Calculated properties

clean ruthenium (0001) surface, reaction [C4H9S]* + Hf(NO3)4 → NO3* + [C4H9S]Hf(NO3)3 at a full inhibitor layer of butanethiol (bound by BuSH → C4H9S* + ½ H2; 5.7 per nm²), at a gas pressure of 10 Pa, in a 1.57 nm² simulation cell by transition-state theory on optB88-vdW//r2SCAN+rVV10 (remark: not checked against measurements; from a constrained structure, not a true saddle; the adsorbed precursor is ionized, so this holds only at about one per cell; the final products' energy is unknown; with estimated vibrations) => log10 of the net rate per site in s⁻¹, ignoring competing reactions (150 °C) -38.9, log10 of the net rate per site in s⁻¹, ignoring competing reactions (250 °C) -31.9, log10 of the net rate per site in s⁻¹, ignoring competing reactions (350 °C) -27.0
amorphous SiO2 film surface with an areal OH density of 4.1/nm², reaction [C6H4N3]* + Ru(tmm)(CO)3 → [C6H4N3]Ru(tmm)(CO)2* + CO (Ru(tmm)(CO)3 = tricarbonyl(trimethylenemethane)ruthenium) at a full inhibitor layer of benzotriazole (bound by benzotriazole + OH* → C6H4N3* + H2O; 2.1 per nm²), at a gas pressure of 10 Pa, in a 1.45 nm² simulation cell by transition-state theory on r2SCAN+rVV10 (remark: not checked against measurements; from a constrained structure, not a true saddle; one patch of a glass that a learned potential made; the separated products may be too high; the slab has a lower form; the true top may be higher; with estimated vibrations) => log10 of the net rate per site in s⁻¹, ignoring competing reactions (150 °C) -6.0, log10 of the net rate per site in s⁻¹, ignoring competing reactions (250 °C) -5.2, log10 of the net rate per site in s⁻¹, ignoring competing reactions (350 °C) -4.6